DFT results

orthorhombic ordered Mg₀.₂₅Zn₀.₇₅La (Pmmm), La-site Ca (next to 6 La, 2 Mg and 6 Zn), 1 in 16 by PBEsol => near-Fermi-level density of states (DOS, window half-width ≈ 0.4 eV) 0.943 states/eV per atom